DFT results

Task: estimate the vdW-DF result for SnCaN2 (No. 166).
Answer: average volume per atom 14.1 Å³ per atom